[HSE06] IrSiTe3 (R-3, rhombohedral): computed E_g^dir = 1.53 eV
[r2SCAN] BaMgO2 (P3121): magnetization M = 0.0 Bohr magnetons per atom
[r²SCAN+rVV10] AgAlCl4 (P21/c, monoclinic): computed energy gap = 3.8 eV
[r2SCAN] LiMo3Se3 (C2/m, monoclinic): mean atomic volume = 22 Å3/atom
[r²SCAN+rVV10] Pb2MgF6 (P21): D_calc = 7.55 g cm⁻³, cohesive energy of the solid = 4.47 eV per atom
[r2SCAN] Mg5(OH)10·18H2O (P1, triclinic): mean atomic volume = 7 Å3/atom
[r2SCAN] Li6Hg2S5 (Fmm2, orthorhombic): D_calc = 3.62 g cm⁻³, cohesive energy of the solid = 3.03 eV per atom
[PBE] Ac2Pt2Bi (P4/mbm, tetragonal): D_calc = 12.50 g cm⁻³, ΔE vs. competing phases = -15 meV per atom, cohesive energy of the solid = 5.23 eV per atom, DOS at E_F = 0.62 per eV per atom
[r²SCANh] GaTaO4 (Pnc2, orthorhombic): mean atomic volume = 11 Å3/atom
[a study of an altermagnet's splitting in HSE06 (with r²SCAN's k-mesh correction)] CsFeSeF (Ima2, orthorhombic): HSE06-calculated average altermagnetic (AM) splitting of opposite-spin bands = 0.023 eV
[PBE] La2B3C5 (Amm2, orthorhombic): D_calc = 5.38 g cm⁻³, ΔE vs. competing phases = 80 meV per atom, cohesive energy of the solid = 6.93 eV per atom, DOS at E_F = 0.25 per eV per atom
[r²SCAN+rVV10] CsPF6 (R-3): D_calc = 3.78 g cm⁻³, ΔE vs. competing phases = -234 meV per atom, cohesive energy of the solid = 4.29 eV per atom
[r2SCAN] Ca3MgCo2Ni6 (R3m, rhombohedral): D_calc = 5.76 g cm⁻³, cohesive energy of the solid = 3.84 eV per atom, DOS at E_F = 0.66 per eV per atom
[r²SCAN+rVV10] Mg2CdAsAt3 (Pmm2): mean atomic volume = 37 Å3/atom
[r²SCAN+rVV10] 1T-Gd2CCl2: computed E_g^dir = 1.02 eV
[LAK] Li3P (R3m, rhombohedral): D_calc = 1.48 g cm⁻³ [experimental value: Li3P (Na3As type, P63/mmc): density 1.43 g/cm³ (298 K)]